First-principles data

HSE06 on r2SCAN geometries run on InGaZnO4 in a low-density amorphous state at 4.75 g/cm³, O atom (bonded to 1 In, 1 Ga and 1 Zn; 3.23 Å from the defect) at interstitial H (charge -1; as H on metal; nearest metals In at 1.8 Å, Ga at 3.0 Å, Ga at 3.0 Å, In at 3.0 Å and Zn at 3.1 Å) (remark: such values missed their lab check; a learned potential made the glass; usually not the lowest form at this charge) finished: ¹⁷O quadrupolar coupling constant C_Q = 5.47 MHz